Computed values

bare Ti(0001) slab, O atom (bonded to 3 Ti of the surface) of reacted acetylacetone (enol) (split into C5H7O (on Ti), O (on Ti) and H (on Ti)), adsorbate coverage of 0.84 per nm²; r2SCAN ΔSCF on r2SCAN+rVV10 geometries (remark: not checked against measurements; other products may be lower); core-level O 1s binding-energy shift (relative to O bonded to C in gaseous Hacac, after adding the adsorbate-free surface's work function) -2.44 eV; initial-state part of the O 1s shift (relative to O bonded to C in gaseous Hacac, after adding the adsorbate-free surface's work function) 1.09 eV; final-state (screening) part of the O 1s shift (relative to O bonded to C in gaseous Hacac, after adding the adsorbate-free surface's work function) -3.53 eV
SiO2 on the (0001) and (000-1) surfaces of 4H-SiC, O atom (bonded to 2 Si at 1.61 to 1.63 Å with an angle of 137°; 4.7 Å from the defect's centre; 5.3 Å into the amorphous SiO2 from the interface at the C face (000-1) of 4H-SiC) at an O vacancy (charge 0; 2.5 Å into the amorphous SiO2 from the interface at the C face (000-1) of 4H-SiC) in a stack; PBEsol ΔSCF on HSE06 geometries (remark: atoms' shifts narrowly missed their lab check; one small model of the interface); O 1s core-level shift relative to the same atom in the defect-free structure -0.04 eV; O 1s ΔBE, initial-state part (with defect minus without, same atom) 0.03 eV; ΔEB^final(O 1s), screening term only, vs. the same atom without the defect -0.07 eV
a-In-Zn-O (cation ratio In:Zn = 5:1), O atom (of a hydroxyl; neighbours In at 2.26 Å (which has 6 O), In at 2.38 Å (6 O), In at 2.46 Å (6 O); H at 0.970 Å; 0.97 Å from the defect) at interstitial H (charge -1; as a hydroxyl; nearest metals In at 2.5 Å, In at 2.5 Å, In at 2.6 Å, In at 2.9 Å and In at 2.9 Å); LAK ΔSCF on r2SCAN geometries (remark: a learned potential made the glass; the structure isn't a minimum in HSE06; it may ionize in a larger cell; metals trap two of the electrons, and in HSE06 such forms are almost never as stable as charge +1; includes a lasting rearrangement of the glass; without the cell's charged background, about 0.2 eV higher per unit of positive charge); O 1s BE shift vs. mean O BE of the defect-free film 1.46 eV
amorphous HfO2 on amorphous In3GaZn2O8, O atom (bonded to 1 In at 2.02 Å and 2 Hf at 2.11 to 2.12 Å; 2.4 Å from the defect's centre; 0.3 Å into the amorphous In3GaZn2O8 from the interface) at an O vacancy (charge 0; 0.7 Å into the amorphous In3GaZn2O8 from the interface) in a stack; PBEsol ΔSCF on HSE06 geometries (remark: atoms' shifts narrowly missed their lab check; one small model of the interface); core-level shift (CLS) of O 1s from its mean binding energy inside the pristine (defect-free) amorphous In3GaZn2O8 -0.35 eV; initial-state (IS) core-level shift ΔEIS of O 1s, with the mean binding energy inside the defect-free amorphous In3GaZn2O8 taken as zero -0.37 eV; O 1s binding energy shift arising from final-state effects, relative to the average line inside the amorphous In3GaZn2O8 in the absence of the defect 0.02 eV
a-In-Ga-O (cation ratio In:Ga = 2:1), O atom (of a hydroxyl; neighbours Ga at 1.92 Å (which has 4 O), Ga at 2.17 Å (5 O), In at 2.37 Å (6 O); H at 0.994 Å; 0.99 Å from the defect) at interstitial H (charge +1; as a hydroxyl; nearest metals Ga at 2.2 Å, Ga at 2.5 Å, In at 2.7 Å, In at 2.8 Å and Ga at 2.8 Å); r2SCAN ΔSCF (remark: a learned potential made the glass; without the cell's charged background, about 0.2 eV higher per unit of positive charge); O 1s BE shift vs. mean O BE of the defect-free film 1.64 eV
a-In-Ga-O (cation ratio In:Ga = 1:2), O atom (of a hydroxyl; neighbours Ga at 1.91 Å (which has 5 O), Ga at 2.07 Å (5 O), In at 2.31 Å (6 O); H at 1.003 Å; 1.0 Å from the defect) at interstitial H (charge +1; as a hydroxyl; nearest metals Ga at 2.3 Å, Ga at 2.5 Å, Ga at 2.6 Å, In at 2.8 Å and In at 2.9 Å); r2SCAN ΔSCF (remark: a learned potential made the glass; without the cell's charged background, about 0.2 eV higher per unit of positive charge); O 1s BE shift vs. mean O BE of the defect-free film 1.63 eV
amorphous 4:2:3 indium-gallium-zinc oxide, O atom (of a hydroxyl; neighbours Zn at 1.99 Å (which has 4 O), In at 2.24 Å (4 O), In at 2.44 Å (6 O); H at 0.973 Å; 0.97 Å from the defect) at interstitial H (charge -1; as a hydroxyl; nearest metals Zn at 2.4 Å, In at 2.7 Å, In at 2.8 Å, In at 2.8 Å and Ga at 3.4 Å); HSE06 ΔSCF on r2SCAN geometries (remark: a learned potential made the glass; it may ionize in a larger cell; metals trap two of the electrons, and in HSE06 such forms are almost never as stable as charge +1; includes a lasting rearrangement of the glass; without the cell's charged background, about 0.2 eV higher per unit of positive charge); O 1s BE shift vs. mean O BE of the defect-free film 2.09 eV
a-Ga-Zn-O (cation ratio Ga:Zn = 2:1), O atom (neighbours Zn at 1.87 Å (which has 4 O), Ga at 1.88 Å (5 O), Zn at 1.95 Å (4 O)), no defects, quench #8; HSE06 ΔSCF on r2SCAN geometries (remark: not checked against measurements; a learned potential made the glass); O 1s BE shift vs. mean O BE of the defect-free film -0.80 eV
a-In-Ga-O (cation ratio In:Ga = 1:5), hydroxyl's O at interstitial H (charge -1; with two electrons trapped on metals); LAK ΔSCF on r2SCAN geometries (remark: a learned potential made the glass; without the cell's charged background, about 0.2 eV higher per unit of positive charge; some sites may ionize in a larger cell; some sites aren't minima in HSE06; most sites include a lasting rearrangement of the glass; most sites are probably less stable than at charge +1); O 1s core-level binding energy shift relative to the O average in the defect-free film, averaged over the 3 sites bonded to 1 In and 2 Ga 1.42 eV
amorphous 1:4:1 indium-gallium-zinc oxide, O atom (neighbours Ga at 1.91 Å (which has 4 O), Zn at 2.06 Å (3 O), Ga at 2.08 Å (5 O), In at 2.16 Å (5 O); 2.48 Å from the defect) at interstitial H (charge -1; as H on metal; nearest metals Zn at 1.6 Å, Ga at 1.8 Å, Ga at 2.4 Å, Ga at 2.8 Å and Ga at 2.9 Å); HSE06 ΔSCF on r2SCAN geometries (remark: not checked against measurements; a learned potential made the glass; usually not the lowest form at this charge; includes a lasting rearrangement of the glass; without the cell's charged background, about 0.2 eV higher per unit of positive charge); O 1s BE shift vs. mean O BE of the defect-free film -0.04 eV
a-Ga-Zn-O (cation ratio Ga:Zn = 1:1), O atom (neighbours Ga at 1.83 Å (which has 4 O), Zn at 1.92 Å (3 O), Zn at 1.92 Å (4 O); 2.86 Å from the defect) at an O vacancy (charge 0; the missing O was bonded to 1 Ga and 2 Zn; nearest metals Ga at 1.5 Å, Zn at 1.6 Å, Zn at 1.7 Å, Zn at 3.5 Å and Zn at 3.6 Å); HSE06 ΔSCF on r2SCAN geometries (remark: not checked against measurements; a learned potential made the glass); O 1s BE shift vs. mean O BE of the defect-free film -0.30 eV
HfO2 on InGa3Zn2O8 (both amorphous), O atom (bonded to 1 Ga at 1.96 Å, 1 Hf at 2.02 Å and 2 Zn at 2.11 to 2.14 Å; 5.0 Å from the defect's centre; 0.3 Å into the amorphous InGa3Zn2O8 from the interface) at an O vacancy (charge +2; 1.1 Å into the amorphous HfO2 from the interface) in a stack; r2SCAN ΔSCF on HSE06 geometries (remark: atoms' shifts narrowly missed their lab check; one small model of the interface; includes a wider rearrangement of the stack); core-level shift (CLS) of O 1s from its mean binding energy inside the pristine (defect-free) amorphous InGa3Zn2O8 0.59 eV